{"formula": "aminated monoclinic HfO2(001), with 3.8 bridging NH2 and 3.8 bridging OH per nm²", "case": "reaction MoO2Cl2 → MoO2Cl* + Cl*, 1.06 nm² cell", "xc": "optB88-vdW//r2SCAN+rVV10", "remark": "not checked against measurements; the slab has a lower form", "reaction energy (from the separated reactants to the adsorbed products) [eV]": -1.18}
{"formula": "clean (110) surface of tungsten", "case": "reaction [C7H17NO2Si]H* + Hf(NMe2)4 → [C7H17NO2Si]Hf(NMe2)3* + HNMe2 (Hf(NMe2)4 = tetrakis(dimethylamido)hafnium) at a full inhibitor layer of (3-aminopropyl)triethoxysilane (bound by APTES → SiC7H18NO2* + C2H5O*; 1.3 per nm²), 1.48 nm² supercell", "xc": "r2SCAN+rVV10", "remark": "the reference layer relaxed to a lower form", "Bader charge of the reacting H atom at the transition state [e]": 0.47, "Bader charge of the reacting Hf atom at the transition state [e]": 2.47}
{"formula": "clean (0001) surface of ruthenium", "case": "tricarbonyl(trimethylenemethane)ruthenium adsorbed on a full inhibitor layer of diethyl sulfide (bound by Et2S → C2H5S* + C2H5*; 2.5 per nm²), 1.57 nm² supercell", "xc": "r2SCAN+rVV10", "shortest distance from the molecule's H to an inhibitor's H [Å]": 2.28, "height of the precursor's Ru above the undisturbed layer's top heavy atom [Å]": 2.2, "net Bader charge of the adsorbed molecule [e]": -0.02}
{"formula": "SiO₂(101) (α-cristobalite, 4.9 single SiOH/nm²)", "case": "reaction O-H* + Hf(MeCp)2Me(OMe) → O-Hf(MeCp)2(OMe)* + CH4 (Hf(MeCp)2Me(OMe) = methoxo(methyl)bis(methylcyclopentadienyl)hafnium), 1.63 nm² supercell", "xc": "r2SCAN+rVV10", "remark": "this method missed its lab check on barriers", "activation barrier (from the adsorbed state) [eV]": 0.85, "transition-state energy (relative to the separated reactants) [eV]": -0.28}
{"formula": "clean (111) surface of copper", "case": "reaction Ru(tmm)(CO)3 → Ru(CO)3* + tmm* (Ru(tmm)(CO)3 = tricarbonyl(trimethylenemethane)ruthenium) at a full inhibitor layer of butyltrihydroxysilane (bound by Si(nBu)(OH)3 → SiC4H11O3* + ½ H2; 5.4 per nm²), less one molecule per cell,, surface cell area 1.48 nm², p = 10 Pa", "xc": "transition-state theory on r2SCAN+rVV10", "remark": "not checked against measurements; a lower path may exist; a surface atom is drawn up, over an unknown barrier; from a constrained structure, not a true saddle; its electronic state is in doubt; the inhibitors move aside, over an unknown barrier; the reference layer relaxed to a lower form; with estimated vibrations", "Arrhenius activation energy of the reaction from the adsorbed state (250 °C) [eV]": 4.08, "log10 of the prefactor of the reaction from the adsorbed state in s⁻¹ (250 °C)": 13.3, "log10 of the rate constant of the reaction from the adsorbed state in s⁻¹ (250 °C)": -26.0, "log10 of the reaction probability per collision (250 °C)": -40.5}
{"formula": "bare Mo(110)", "case": "reaction C6H5* + H2 → C6H6 + H* at a full inhibitor layer of C6H6 (bound by C6H6 → C6H5* + ½ H2; 2.6 per nm²), 1.54 nm² cell", "xc": "rev-vdW-DF2//r2SCAN+rVV10", "remark": "r2SCAN+rVV10 missed its lab check on layers' densities and losses; a lower path may exist", "activation barrier (from the adsorbed state) [eV]": 0.55, "transition-state energy (relative to the separated reactants) [eV]": 0.47, "largest barrier from a minimum on the path itself [eV]": 0.92}
{"formula": "amorphous Al₂O₃ with 7.2 OH/nm²", "case": "reaction O-[C3H9Si]* + WOCl4 → O-WOCl3* + [C3H9Si]Cl at a full inhibitor layer of (dimethylamino)trimethylsilane (bound by SiMe3(NMe2) + H* → SiC3H9* + C2H7N; 2.7 per nm²), less one molecule per cell,, surface cell area 1.11 nm², p = 10 Pa", "xc": "transition-state theory on rev-vdW-DF2//r2SCAN+rVV10", "remark": "not checked against measurements; one patch of a glass that a learned potential made; the slab has a lower form; with estimated vibrations", "log10 of the rate constant of the reaction from the adsorbed state in s⁻¹ (400 °C)": 3.3}
{"formula": "Si₀.₅Ge₀.₅(100) with Si–Ge dimers each carrying OH on the Si and H on the Ge, the OH alternating sides along the row", "case": "reaction Ru(tmm)(CO)3 → Ru(tmm)(CO)2* + CO (Ru(tmm)(CO)3 = tricarbonyl(trimethylenemethane)ruthenium), surface cell area 1.22 nm², p = 10 Pa", "xc": "transition-state theory on HSE06-D3(BJ)//r2SCAN+rVV10", "remark": "r2SCAN+rVV10 missed its lab check on sticking probabilities; one random arrangement of the alloy; with estimated vibrations", "log10 of the net rate per site in s⁻¹, ignoring competing reactions (150 °C)": -14.4, "log10 of the net rate per site in s⁻¹, ignoring competing reactions (250 °C)": -12.0, "log10 of the net rate per site in s⁻¹, ignoring competing reactions (350 °C)": -10.3, "log10 of the net rate per site in s⁻¹, ignoring competing reactions (450 °C)": -9.1}
{"formula": "native oxide of molybdenum, modeled as amorphous MoO₃ with 4.1 OH per nm²", "case": "tetrakis(dimethylamido)hafnium adsorbed on a full inhibitor layer of butylphosphonic acid (bound by BuPO3H2 + OH* → PC4H10O3* + H2O; 3.4 per nm²), 1.46 nm² supercell", "xc": "rev-vdW-DF2//r2SCAN+rVV10", "remark": "not checked against measurements; includes a rearrangement of the surface; its electronic state is in doubt; one patch of a glass that a learned potential made", "molecular adsorption energy (negative if bound) [eV]": -1.02}
{"formula": "Ge(100)-2×1:H, with a single H on every dimer atom", "case": "tricarbonyl(trimethylenemethane)ruthenium adsorbed, 1.28 nm² supercell", "xc": "r2SCAN+rVV10", "shortest distance from the molecule's Ru to the surface's H [Å]": 3.31}
{"formula": "Si(100)-(2×1), with one NH2 and one H on each dimer, and every NH2 on the same side of the row", "case": "reaction N-H* + MoO2Cl2 → N-MoO2Cl* + HCl, 1.18 nm² cell", "xc": "rev-vdW-DF2//r2SCAN+rVV10", "remark": "not checked against measurements", "reaction energy (from the separated reactants to the separated products) [eV]": -0.01}
{"formula": "bare (100) face of TiN", "case": "dicarbonyl(cyclopentadienyl)(ethyl)ruthenium adsorbed, 1.16 nm² supercell", "xc": "transition-state theory on r2SCAN+rVV10", "remark": "not checked against measurements", "Arrhenius activation energy of molecular desorption (250 °C) [eV]": 1.73, "log10 of the prefactor of molecular desorption in s⁻¹ (250 °C)": 19.5, "log10 of the rate constant of molecular desorption in s⁻¹ (150 °C)": -1.1, "log10 of the rate constant of molecular desorption in s⁻¹ (250 °C)": 2.9, "log10 of the rate constant of molecular desorption in s⁻¹ (350 °C)": 5.5, "log10 of the rate constant of molecular desorption in s⁻¹ (450 °C)": 7.4}
{"formula": "(0001) surface of wurtzite CoO bearing 5.7 bridging OH groups per square nanometre, representing cobalt native oxide", "case": "reaction O-[C3H9Si]* + Hf(NMe2)4 → O-Hf(NMe2)3* + [C3H9Si]NMe2 (Hf(NMe2)4 = tetrakis(dimethylamido)hafnium) at a full inhibitor layer of (dimethylamino)trimethylsilane (bound by SiMe3(NMe2) + H* → SiC3H9* + C2H7N; 2.8 per nm²), less one molecule per cell,, 1.40 nm² supercell", "xc": "r2SCAN+rVV10", "Bader charge of the reacting O atom at the transition state [e]": -1.32, "Bader charge of the reacting Si atom at the transition state [e]": 2.97, "Bader charge of the reacting Hf atom at the transition state [e]": 2.56, "Bader charge of the reacting N atom at the transition state [e]": -1.42}
{"formula": "amorphous WO₃ surface bearing 4.1 OH groups per square nanometer, a model of the native oxide on W metal", "case": "reaction MoCl5 → MoCl4* + Cl* at a full inhibitor layer of ethanol (bound by EtOH + OH* → C2H5O* + H2O; 3.4 per nm²), less one molecule per cell,, surface cell area 1.46 nm², p = 10 Pa", "xc": "transition-state theory on HSE06-D3(BJ)//r2SCAN+rVV10", "remark": "not checked against measurements; a lower path may exist; one patch of a glass that a learned potential made; the top may be a constrained point on the way into the layer; with estimated vibrations", "log10 of the rate constant of the reaction from the adsorbed state in s⁻¹ (400 °C)": 10.3}
{"formula": "bare TaN(100) (cubic, distorted)", "case": "reaction MoO2Cl2 → MoO2Cl* + Cl* at a full inhibitor layer of bis(dimethylamino)dimethylsilane (bound by SiMe2(NMe2)2 → SiC4H12N* + C2H6N*; 1.3 per nm²), less one molecule per cell,, 1.54 nm² supercell", "xc": "rev-vdW-DF2//r2SCAN+rVV10", "remark": "not checked against measurements; its electronic state is in doubt; the ideal slab's distortion is peculiar to this cell", "transition-state energy (relative to the separated reactants) [eV]": -5.30, "activation barrier (from the adsorbed state) [eV]": 0.66, "shift of the transition-state energy by the inhibitor (inhibited less uninhibited surface, each at its best site) [eV]": -0.38}
{"formula": "amorphous Ta₂O₅ with 4.7 OH/nm²", "case": "reaction C2H5O* + H2 → EtOH + H* at a full inhibitor layer of ethanol (bound by EtOH + OH* → C2H5O* + H2O; 4.7 per nm²), 1.27 nm² supercell", "xc": "r2SCAN+rVV10", "remark": "this method missed its lab check on layers' densities and losses; a higher saddle may lie on the way; an unconfirmed saddle; one patch of a glass that a learned potential made; the slab has a lower form", "activation barrier (from the adsorbed state) [eV]": 1.25, "transition-state energy (relative to the separated reactants) [eV]": 1.16}
{"formula": "amorphous Si₂N₂O surface terminated with 1.7 NH₂, 3.4 OH and 3.4 NH groups per nm²", "case": "reaction N-H* + Ru(EtCp)2 → N-Ru(EtCp)* + EtCpH (Ru(EtCp)2 = bis(ethylcyclopentadienyl)ruthenium) at a full inhibitor layer of (dimethylamino)trimethylsilane (bound by SiMe3(NMe2) + H* → SiC3H9* + C2H7N; 2.5 per nm²), 1.18 nm² supercell", "xc": "r2SCAN+rVV10", "remark": "not checked against measurements; its edge-sharing tetrahedra may be unusually reactive; one patch of a glass that a learned potential made; the slab has a lower form", "reaction energy (from the separated reactants to the adsorbed products) [eV]": 2.34, "reaction energy (from the separated reactants to the separated products) [eV]": 2.87}
{"formula": "disordered RuO2 layer on Ru(0001), with 3.8 OH per nm² (a model of ruthenium's native oxide)", "case": "MoCl5 adsorbed on a full inhibitor layer of butanethiol (bound by BuSH + OH* → C4H9S* + H2O; 3.8 per nm²), 1.57 nm² cell, gas at 10 Pa", "xc": "transition-state theory on rev-vdW-DF2//r2SCAN+rVV10", "remark": "not checked against measurements; its electronic state is in doubt; one patch of a glass that a learned potential made; the adsorbed precursor is ionized, so this holds only at about one per cell; with estimated vibrations", "log10 of the equilibrium fractional coverage by the intact molecule, ignoring reactions (400 °C)": -5.7}
{"formula": "native copper oxide modeled as Cu₂O(100) with 5.6 bridging OH nm⁻²", "case": "reaction C2H5O* + H2O → EtOH + OH* at a full inhibitor layer of ethanol (bound by EtOH + OH* → C2H5O* + H2O; 5.6 per nm²), surface cell area 1.43 nm², p = 10 Pa", "xc": "transition-state theory on HSE06-D3(BJ)//r2SCAN+rVV10", "remark": "r2SCAN+rVV10 missed its lab check on layers' densities and losses", "log10 of the net rate per site in s⁻¹, ignoring competing reactions (150 °C)": -7.8, "log10 of the net rate per site in s⁻¹, ignoring competing reactions (250 °C)": -6.1, "log10 of the net rate per site in s⁻¹, ignoring competing reactions (350 °C)": -4.9, "log10 of the net rate per site in s⁻¹, ignoring competing reactions (450 °C)": -4.1}
{"formula": "hydroxylated wurtzite ZnO(0001), with 5.6 bridging OH per nm²", "case": "reaction [C4H9S]* + MoO2Cl2 → Cl* + [C4H9S]MoO2Cl at a full inhibitor layer of butanethiol (bound by BuSH + OH* → C4H9S* + H2O; 5.5 per nm²), less one molecule per cell,, 1.44 nm² cell, gas at 10 Pa", "xc": "transition-state theory on optB88-vdW//r2SCAN+rVV10", "remark": "not checked against measurements; from a constrained structure, not a true saddle; the polar slab has an unscreened field; the top may be a constrained point on the way into the layer; with estimated vibrations", "Arrhenius activation energy of the reaction from the adsorbed state (400 °C) [eV]": 0.77, "log10 of the rate constant of the reaction from the adsorbed state in s⁻¹ (400 °C)": 5.3, "log10 of the reaction probability per collision (400 °C)": -8.4}
{"formula": "amorphous InGaZnO₄ with 6.9 OH/nm²", "case": "reaction [C6H6N]* + Ru(tmm)(CO)3 → [C6H6N]Ru(tmm)(CO)2* + CO (Ru(tmm)(CO)3 = tricarbonyl(trimethylenemethane)ruthenium) at a full inhibitor layer of aniline (bound by aniline + OH* → C6H6N* + H2O; 4.3 per nm²), less one molecule per cell,, 1.16 nm² supercell", "xc": "rev-vdW-DF2//r2SCAN+rVV10", "remark": "not checked against measurements; a spectator ligand has slipped on or left its metal; one patch of a glass that a learned potential made; the slab has a lower form", "reaction energy (from the separated reactants to the adsorbed products) [eV]": 2.64, "reaction energy (from the separated reactants to the separated products) [eV]": 2.78}